Q: What does MACE-MPA-0 (machine-learned potential) give for the GdTiO3(001) surface (space group No. 62) (8.0 Å film)?
A: The surface energy is 1.10 J/m2.

Q: What does PET-OMAD-S (machine-learned potential) give for the Ti6Bi2N(0001) surface (space group No. 164) (9.6 Å film)?
A: The surface energy is 1.48 J/m2.

Task: estimate the hybrid DFT (HSE06) result for the CsK2At3(11-20) surface (space group No. 164) (10.4 Å film).
Answer: surface energy 0.14 J/m2

Q: What does hybrid DFT (HSE06) give for the Mg3Ag2Ga9(010) surface (space group No. 12) (9.6 Å film) (remark: doubtful: it includes the strain energy of another functional's geometry)?
A: The surface energy is 0.90 J/m2.

Q: What does HISS give for the Nb4W2Mo3(11-20) surface (space group No. 164) (6.8 Å film) (remark: doubtful: it includes the strain energy of another functional's geometry)?
A: The surface energy is 3.31 J/m2.

Task: estimate the DFT (LDA) result for the MgTiIrAl(110) surface (space group No. 216) (8.8 Å film) (remark: doubtful: it includes the strain energy of another functional's geometry).
Answer: surface energy 2.02 J/m2

Q: What does DFT-PBEsol give for the CaLaZn(100) surface (space group No. 107) (3.6 Å film)?
A: The surface energy is 0.95 J/m2.

Q: What does PET-MAD-S 1.6 (machine-learned potential) give for the MgAgSn(110) surface (space group No. 216) (18.2 Å film)?
A: The surface energy is 0.89 J/m2.

Task: estimate the BLYP result for the HfRuSi(100) surface (space group No. 62) (9.5 Å film) (remark: doubtful: it includes the strain energy of another functional's geometry).
Answer: surface energy 2.13 J/m2

Q: What does DFT (LDA) give for the (110) surface of LaScAl2 (space group P4/mmm) (10.0 Å film) (remark: doubtful: it includes the strain energy of another functional's geometry)?
A: The surface energy is 1.21 J/m2.

Task: estimate the hybrid DFT (HSE06) result for the MgTiO3(100) surface (space group No. 2) (10.0 Å film).
Answer: surface energy 0.81 J/m2

Q: What does hybrid DFT (HSE06) give for the Sc2Ag2SnS6(010) surface (space group No. 12) (5.6 Å film) (remark: doubtful: it includes the strain energy of another functional's geometry)?
A: The surface energy is 0.86 J/m2.

Q: What does DFT-PBEsol give for the (0001) surface of Ca4Pt3 (space group R-3m) (7.9 Å film)?
A: The surface energy is 0.56 J/m2.

Task: estimate the MACE-MPA-0 (machine-learned potential) result for the CoGa2(010) surface (space group No. 70) (8.7 Å film).
Answer: surface energy 1.35 J/m2

Q: What does hybrid DFT (HSE06) give for the La3ZnIn2(10-10) surface (space group No. 164) (14.1 Å film) (remark: doubtful: it includes the strain energy of another functional's geometry)?
A: The surface energy is 0.91 J/m2.

Q: What does hybrid DFT (HSE06) give for the MnNiN2(110) surface (space group No. 122) (4.5 Å film) (remark: doubtful: it includes the strain energy of another functional's geometry)?
A: The surface energy is 1.26 J/m2.

Q: What does DFT-PBEsol give for the (100) surface of SrMgSi (space group Pnma) (11.6 Å film)?
A: The surface energy is 1.16 J/m2.

Q: What does hybrid DFT (HSE06) give for the (100) surface of Sr6InAl (space group I4/mmm) (14.3 Å film) (remark: doubtful: it includes the strain energy of another functional's geometry)?
A: The surface energy is 0.42 J/m2.

Q: What does rSCAN give for the (010) surface of Pb3SeTe2 (space group Pmmn) (12.7 Å film) (remark: doubtful: it includes the strain energy of another functional's geometry)?
A: The surface energy is 0.17 J/m2.

Task: estimate the PBEsol+SOC result for the RbNiInCl6(11-20) surface (space group No. 149) (6.3 Å film) (remark: doubtful: it includes the strain energy of another functional's geometry).
Answer: surface energy 0.18 J/m2

Q: What does r2SCAN+SOC give for the (001) surface of SrLaAu3 (space group Cmcm) (9.1 Å film) (remark: doubtful: it includes the strain energy of another functional's geometry)?
A: The surface energy is 0.92 J/m2.

Q: What does MACE-MPA-0 (machine-learned potential) give for the Sc4PS4(110) surface (space group No. 87) (17.3 Å film)?
A: The surface energy is 0.93 J/m2.

Task: estimate the hybrid DFT (HSE06) result for the LaPtGeSi(110) surface (space group No. 11) (9.0 Å film) (remark: doubtful: it includes the strain energy of another functional's geometry).
Answer: surface energy 1.36 J/m2

Q: What does r2SCAN+SOC give for the (100) surface of Tc2P3 (space group C2/m) (5.1 Å film) (remark: doubtful: it includes the strain energy of another functional's geometry)?
A: The surface energy is 1.11 J/m2.